{"compound": "MgV₂O₆ (magnesium metavanadate)", "space_group": "C2/m, No. 12", "system": "neutral O self-interstitial, 27-atom cell", "method": "HSE06", "calculated widest gap near the Fermi level [eV]": 3.666, "calculated gap between filled and empty levels [eV]": 3.666}